First-principles data

PET-OMAD-S (machine-learned potential) run on tetragonal NbPd (space group P4/mmm, tetragonal) (remark: without LO-TO splitting) finished: top zone-centre optical mode = 195 cm-1
DFT-PBEsol run on rhombohedral Mg2NH (space group R-3m, rhombohedral) finished: computed smallest valence-to-conduction band gap at the same k-point = 1.698 eV
DD-RSH-CAM run on Ga3AlN4 (space group I-42m), +2.4% biaxial strain in the (001) plane, other dimensions held finished: computed E_gap = 3.59 eV [measured: Al0.25Ga0.75N (alloy, amorphous): optical gap = 4.1 eV (film, from transmission cutoff near 300 nm, UV-visible transmission)]
rigid-ion Morse (force field) run on trigonal SrZnO2 (space group P3121, trigonal) finished: minimum optical phonon frequency ω_min at the Γ point (imaginary modes negative) = 51.01 cm-1
PET-OMat-S (machine-learned potential) run on rhombohedral Ba4N2HBr (space group R-3m, rhombohedral), +0.75% (0001) biaxial strain finished: strain energy per atom = 0.651 meV per atom, ⟨σ∥⟩ (tension positive) = 0.513 GPa
rVV10 run on triclinic POF (space group P1, triclinic) finished: atomic volume = 15.8 Å^3/atom
SevenNet-l3i5 (machine-learned potential) run on YNiMnZn (space group R3m) (remark: doubtful: it relaxed to a cell whose proportions differ from the given one's by over 8%) finished: minimum optical phonon frequency ω_min at the Γ point (imaginary modes negative) = 107.7 cm-1
PET-OMAD-S (machine-learned potential) run on cubic MgCd3Te4 (space group P-43m, cubic) finished: average lattice thermal conductivity at 300 K = 4.618 W/(m·K), mean κ_lat of the monoisotopic crystal at T = 300 K = 4.688 W/(m·K)
DFT-r2SCAN run on CsCl-type TiCo, +3% (110) biaxial strain finished: density = 6.409 g/cm3, average nearest-neighbor distance ⟨dNN⟩ = 2.577 Å, shortest bond length from Ti to its first coordination sphere = 2.577 Å, distance from Ti to its farthest first-shell neighbor = 2.664 Å, strain component in the direction normal to (110) = -2.116 %
DFT-r2SCAN run on orthorhombic Hf3GeC (space group Cmcm, orthorhombic), in the Hf3SiC lattice finished: average nearest-neighbor distance ⟨dNN⟩ = 2.361 Å, mean bond length between the Ge site and its 8 nearest neighbours = 2.802 Å
BEEF-vdW run on orthorhombic Hf4Sn2Bi5Sb (space group Fmm2, orthorhombic) finished: formation enthalpy = -0.06 eV/atom
AM05 run on monoclinic SrNb2Se6 (space group C2/m, monoclinic) (remark: doubtful: it includes the strain energy of another functional's geometry) finished: formation enthalpy = -0.88 eV/atom
DFT (LDA) run on InAsS (space group P21/m), +0.8% uniaxial strain along [100] finished: strain energy per atom = 0.283 meV per atom, uniaxial stress (+ tensile, − compressive) = 0.556 GPa
DFT-PBEsol run on MnBeZn2O4 (space group I-42m) (remark: without LO-TO splitting) finished: top zone-centre optical mode = 663 cm-1
DFT-PBEsol run on tetragonal B2CO (space group I-42d, tetragonal) finished: minimum optical phonon frequency ω_min at the Γ point (imaginary modes negative) = 393.2 cm-1, mean high-frequency relative permittivity = 5.142, directionally averaged long-wavelength refractive index = 2.268, birefringence (ne − no) = 0.014
PET-MAD-S 1.6+D3(BJ) (machine-learned potential) run on trigonal ZrSn2S3Se3 (space group P3m1, trigonal) (remark: without LO-TO splitting) finished: top zone-centre optical mode = 336 cm-1